First-principles data

| Crystal | Symmetry | Case | Method | Remark | EA [eV] |
|---|---|---|---|---|---|
| Mg2AgAlS4 | I-42m | (100) surface, 8.5 Å film | PBEsol+D3(BJ) | - | 4.51 |
| monoclinic In$_{2}$Al$_{2}$PSb$_{3}$ (010) | Cm | 10.9 Å slab | r2SCAN | - | 4.09 |
| trigonal In$_{2}$TeSe | P$\bar{3}$m1 | 2D sheet, layer number N = 1 | rev-vdW-DF2 | doubtful | 4.45 |
| monoclinic MgZn$_{3}$S$_{4}$ (010) | Cm | 9.6 Å slab | HSE06 | - | 3.03 |
| rhombohedral Mg$_{2}$Cd$_{3}$Te$_{5}$ (11$\bar{2}$0) | R3m | 6.9 Å slab | PBEsol+D3 | - | 3.49 |
| Al2Si2P3Br3 | P31m | sheet, 3 layers | LDA | doubtful | 4.27 |
| rhombohedral CsReF$_{6}$ (11$\bar{2}$0) | R$\bar{3}$ | 4.0 Å slab | HSE06 | - | 5.01 |
| MgCdZnSe3 | Imm2 | (010) surface, 6.2 Å film | HSE06 | - | 3.48 |